DFT results

chalcopyrite MgSiAs2
functional: PBEsol
remark: doubtful
εs: 12.5

rock-salt MgSe [Fm-3m]
functional: PBE
εs: 19.3